Formula & Symmetry & Functional & Remark & net magnetization [μ_B/atom] \\
\hline
KTl$_{3}$MnV$_{2}$TeO$_{12}$ & P1 & r2SCAN meta-GGA & - & 0.00 \\
Co15Ni2Pb & P4/nmm & r2SCAN meta-GGA & - & 1.59 \\
Ca$_{4}$GeSeS$_{4}$ & C2/m & r2SCAN+rVV10 & - & 0.00 \\
Ti$_{6}$VZn$_{3}$Ga$_{6}$Al$_{12}$ & R-3 & r2SCAN meta-GGA & the magnetic order is undecided & 0.07 \\
WFe42Ge13As2 & I4mm & r2SCAN meta-GGA & the magnetic order is undecided & 1.87 \\
BeV$_{2}$O$_{6}$ & P-1 & r2SCAN+U & - & 0.00 \\
Ta$_{28}$AgTe$_{4}$Se$_{4}$ & Cmmm & r2SCAN+rVV10 & - & 0.00 \\
NbPS & Immm & r2SCAN+rVV10 & - & 0.00 \\
CsAsF$_{6}$ & R-3 & r2SCAN meta-GGA & - & 0.00 \\
Ag$_{4}$FeIr$_{3}$(SO$_{4}$)$_{8}$ & C2/m & r2SCAN meta-GGA & the magnetic order is undecided & 0.10 \\
Mg$_{6}$V$_{2}$O$_{9}$ & R-3 & r2SCAN meta-GGA & the magnetic order is undecided & 0.00 \\
YCu2ScS4 & P21/m & r2SCAN meta-GGA & - & 0.00 \\
VF$_{5}$ & P-4 & r2SCAN+rVV10 & - & 0.00 \\
Sn32GeS7F48 & R3 & r2SCAN meta-GGA & - & 0.00 \\
TlNi$_{15}$CrSi$_{7}$O$_{32}$ & Cm & r2SCAN+U & the magnetic order is undecided & 0.02 \\
BeCdSi$_{2}$As$_{4}$ & I-4 & r2SCAN meta-GGA & - & 0.00 \\